Simulation summary

r2SCAN predicts that Co at the (11-21)[1-100] symmetric tilt grain boundary in hcp Ru (substituting for Ru 1.9 Å from the boundary plane, one solute atom per 0.84 nm²) (remark: this method missed its lab check) has a segregation energy from a substitutional site in bulk Ru (negative if bound) of -0.20 eV.